Computed values

Nb3Mo2Rh in P4/mmm
functional: r²SCAN
average volume of niobium atoms by Bader partitioning: 14.6 Å3
average volume of molybdenum atoms by Bader partitioning: 17.9 Å3
average volume of rhodium atoms by Bader partitioning: 19.3 Å3

Ba2Ca6Mg in C2/m
functional: r²SCAN
average volume of barium atoms by Bader partitioning: 41.3 Å3
average volume of calcium atoms by Bader partitioning: 44.2 Å3
average volume of magnesium atoms by Bader partitioning: 57.8 Å3

SrMgGe in P4/nmm
functional: r²SCAN
average volume of strontium atoms by Bader partitioning: 22.0 Å3
average volume of magnesium atoms by Bader partitioning: 7.5 Å3
average volume of germanium atoms by Bader partitioning: 49.0 Å3

Ag2Pt(NH3)4(C2O4)2 in P21/c
functional: r²SCAN+rVV10
average volume of silver atoms by Bader partitioning: 24.3 Å3
average volume of platinum atoms by Bader partitioning: 19.6 Å3
average volume of carbon atoms by Bader partitioning: 4.8 Å3
average volume of oxygen atoms by Bader partitioning: 14.9 Å3
average volume of nitrogen atoms by Bader partitioning: 15.0 Å3
average volume of hydrogen atoms by Bader partitioning: 3.2 Å3

SrMg2Si in P4/nmm
functional: r²SCAN
average volume of strontium atoms by Bader partitioning: 21.4 Å3
average volume of magnesium atoms by Bader partitioning: 18.2 Å3
average volume of silicon atoms by Bader partitioning: 46.3 Å3

Fe2(C2O4)(HPO4)2·4H2O in P21/c
functional: r²SCAN+U+rVV10
average volume of iron atoms by Bader partitioning: 7.7 Å3
average volume of hydrogen atoms by Bader partitioning: 1.6 Å3
average volume of carbon atoms by Bader partitioning: 4.3 Å3
average volume of phosphorus atoms by Bader partitioning: 2.8 Å3
average volume of oxygen atoms by Bader partitioning: 15.7 Å3

TiNiB3 in Cmcm
functional: r²SCAN
average volume of titanium atoms by Bader partitioning: 8.0 Å3
average volume of nickel atoms by Bader partitioning: 9.7 Å3
average volume of boron atoms by Bader partitioning: 7.9 Å3

ZrMnFeP2 in I-4m2
functional: r²SCAN
average volume of zirconium atoms by Bader partitioning: 13.2 Å3
average volume of manganese atoms by Bader partitioning: 10.4 Å3
average volume of iron atoms by Bader partitioning: 10.7 Å3
average volume of phosphorus atoms by Bader partitioning: 15.0 Å3